With r²SCAN, we obtain for SrPuN<sub>2</sub> (R-3m) a magnetic moment per atom of 1.0 Bohr magnetons per atom.

With r²SCAN, we obtain for Ni<sub>3</sub>Bi<sub>2</sub>S<sub>2</sub> (C2/m) a magnetic moment per atom of 0.0 Bohr magnetons per atom.

With r²SCAN, we obtain for MgTi<sub>3</sub>C<sub>2</sub> (P6<sub>3</sub>/mmc) a magnetic moment per atom of 0.0 Bohr magnetons per atom.

With GGA-PBE, we obtain for rock-salt SnAs (Fm-3m) a magnetic moment per atom of 0.0 Bohr magnetons per atom.

With HSE06+D3, we obtain for Cu<sub>4</sub>ZrS<sub>4</sub> (P-42m) a magnetic moment per atom of 0.0 Bohr magnetons per atom.

With r²SCAN, we obtain for Cs2Ag2SnS4 (P42/mcm) a magnetic moment per atom of 0.0 Bohr magnetons per atom.

Calculations on α-Cs2CdI4 (P21/m) with r²SCAN+rVV10 yield a magnetic moment per atom of 0.0 Bohr magnetons per atom.

Calculations on fluorite-type BaBr<sub>2</sub> (Fm-3m) with r²SCAN+rVV10 yield a magnetic moment per atom of 0.0 Bohr magnetons per atom.

With r²SCAN, we obtain for PdPtSi (C2/m) a magnetic moment per atom of 0.0 Bohr magnetons per atom.

With HSE06+D3, we obtain for BiCdO2I (Amm2) a magnetic moment per atom of 0.0 Bohr magnetons per atom.

Calculations on BaGdSb (I4/mmm) with r²SCAN+rVV10 yield a magnetic moment per atom of 2.8 Bohr magnetons per atom.

Calculations on AuZr<sub>3</sub>N<sub>2</sub> (P4/nmm) with r²SCAN yield a magnetic moment per atom of 0.0 Bohr magnetons per atom.

Calculations on MgCl<sub>2</sub> (P4<sub>2</sub>/nmc) with r²SCAN+rVV10 yield a magnetic moment per atom of 0.0 Bohr magnetons per atom.

Calculations on Ba<sub>2</sub>TaMo<sub>3</sub>P<sub>4</sub> (P4<sub>2</sub>/mcm) with GGA-PBE yield a magnetic moment per atom of 0.0 Bohr magnetons per atom.

With GGA-PBE, we obtain for Ru<sub>4</sub>SiAs (P2<sub>1</sub>/m) a magnetic moment per atom of 0.0 Bohr magnetons per atom.

With GGA-PBE, we obtain for MoSiB (Cmcm) a magnetic moment per atom of 0.0 Bohr magnetons per atom.

Calculations on MgGaAlO<sub>4</sub> (P4<sub>1</sub>22) with r²SCAN yield a magnetic moment per atom of 0.0 Bohr magnetons per atom.

Calculations on Mg<sub>2</sub>FeH<sub>6</sub> (Fm-3m) with r²SCAN yield a magnetic moment per atom of 0.0 Bohr magnetons per atom.

Calculations on CdI (I4/mmm) with r²SCAN+rVV10 yield a magnetic moment per atom of 0.0 Bohr magnetons per atom.

Calculations on PbCdBr3 (R-3) with r²SCAN+rVV10 yield a magnetic moment per atom of 0.0 Bohr magnetons per atom.

Calculations on PbCuBS<sub>3</sub> (P2<sub>1</sub>3) with r²SCAN+rVV10 yield a magnetic moment per atom of 0.0 Bohr magnetons per atom.

Calculations on PbGeTe<sub>2</sub> (R3m) with r²SCAN+rVV10 yield a magnetic moment per atom of 0.0 Bohr magnetons per atom.

With r²SCAN+rVV10, we obtain for LiTl<sub>3</sub>Cl<sub>6</sub> (Fm-3m) a magnetic moment per atom of 0.0 Bohr magnetons per atom.

Calculations on LaRhCu<sub>4</sub> (Cmmm) with r²SCAN yield a magnetic moment per atom of 0.0 Bohr magnetons per atom.